Computed values

r2SCAN gives H_i near the a-Y2O3/a-SiO2 interface (site in a-Y2O3 at 5.0 Å from interface no. 1, bound to 1 O in the +2 state and to 3 Y in the -1 state) (remark: one site in one model; shallow levels aren't counted; includes a wider rearrangement of the stack; probably a metastable form; its depth differs with its charge) a stable charge state at the VBM of amorphous Y2O3 of 1 e and a stable charge q with the Fermi energy at the amorphous Y2O3 conduction-band edge of -1 e.